DFT results

Calculations on CaRb2BrCl3 (space group Immm) with r2SCAN+rVV10 yield an average Rb Bader charge of 0.88 e, an average Ca Bader charge of 1.56 e, an average Br Bader charge of -0.80 e and an average Cl Bader charge of -0.84 e.
With r²SCAN, we obtain for SnPd12La3 (space group P4/mmm) an average La Bader charge of 1.47 e, an average Pd Bader charge of -0.44 e and an average Sn Bader charge of 0.87 e.